GW (G0W0@r²SCAN) run on ilmenite-type VCuO3 [R-3] finished: computed energy gap = 0.77 eV
HSE06 hybrid DFT run on IrRh2Ba3O9 [R-3m] finished: computed energy gap = 0.46 eV
GW (G0W0@r²SCAN) run on PtSi3P2 [P1] finished: computed energy gap = 1.00 eV
GW (G0W0@HSE06) run on HgCd3O4 [Pmn21] finished: computed energy gap = 1.05 eV
HSE06 hybrid DFT run on CuAgF3 [P4/mbm] finished: computed energy gap = 2.77 eV
G0W0@HSE06 run on CuLaOS [P4/nmm], r²SCAN-relaxed geometry finished: computed energy gap = 3.46 eV [experiment: optical gap = 3.14 eV (tetragonal, direct)]
HSE06 hybrid DFT run on BaCr3B4O12 [R32] finished: computed energy gap = 0.20 eV
GW (G0W0@r²SCAN) run on ScLa3O6 [R-3] finished: computed energy gap = 6.00 eV